formula  symmetry  theory  net spin moment [Bohr magnetons per atom]
Sc₂Sb  P4/nmm  r²SCAN  0.14
Ti₆MnFe₅  Cmmm  r²SCAN  0.00